At the DFT (r2SCAN) level, a pair made of a vacancy on the C sublattice and a vanadium dopant on a Si site in 4H-SiC shows a pairing energy (positive means attraction) for (V_Si–v_C) (q = +2) formed from V_Si (q = 0) + v_C (q = +2) of 0.76 eV, a pairing energy (positive means attraction) for (V_Si–v_C) (q = +1) formed from V_Si (q = 0) + v_C (q = +1) of 1.98 eV, a pairing energy (positive means attraction) for (V_Si–v_C) (q = 0) formed from V_Si (q = 0) + v_C (q = 0) of 2.39 eV, a pairing energy (positive means attraction) for (V_Si–v_C) (q = -1) formed from V_Si (q = -1) + v_C (q = 0) of 2.90 eV and a pairing energy (positive means attraction) for (V_Si–v_C) (q = -2) formed from V_Si (q = -1) + v_C (q = -1) of 2.79 eV. According to DFT (r2SCAN), a pair made of a W dopant on a Hf site and a S dopant on an O site in monoclinic HfO₂ (P2₁/c) (remark: some electrons of S_O–W_Hf(-4) may be the host's own; some electrons of W_Hf(-3) may be the host's own; a level of S_O–W_Hf may be missing) has a pairing energy (positive means attraction) for (S_O–W_Hf) (q = -4) formed from S_O (q = -1) + W_Hf (q = -3) of 1.68 eV. At the PBE0 level, S on O's site next to Sn on Ga's site in beta-Ga2O3 (C2/m) shows a pairing energy (positive means attraction) for (S_O–Sn_Ga) (q = +3) formed from S_O (q = +2) + Sn_Ga (q = +1) of -0.99 eV and a pairing energy (positive means attraction) for (S_O–Sn_Ga) (q = +1) formed from S_O (q = 0) + Sn_Ga (q = +1) of -0.18 eV. According to DFT (r2SCAN), a pair made of a vacancy on the O sublattice and a Sn dopant on a Ga site in InGaZnO₄ (P2/m) (ordered alloy structure) has a pairing energy (positive means attraction) for (Sn_Ga–v_O) (q = +3) formed from Sn_Ga (q = +1) + v_O (q = +2) of -1.61 eV and a pairing energy (positive means attraction) for (Sn_Ga–v_O) (q = +1) formed from Sn_Ga (q = +1) + v_O (q = 0) of 1.19 eV.